the reaction of gaseous Ti(C6H6)2 with 4 SiHCl3(g) to give solid TiSi2, 2 C6H6(g), 2 SiCl4(g) and 4 HCl(g) was studied in r2SCAN+rVV10//rev-vdW-DF2 (remark: this method missed its lab check, putting depositions too far uphill), where its electronic contribution to the reaction energy equals 1.69 eV, its reaction free energy ΔG(T = 200 °C, p_i = 1 bar for each gas) equals -0.02 eV, its reaction free energy ΔG(T = 300 °C, p_i = 1 bar for each gas) equals -0.37 eV and its reaction free energy ΔG(T = 400 °C, p_i = 1 bar for each gas) equals -0.71 eV.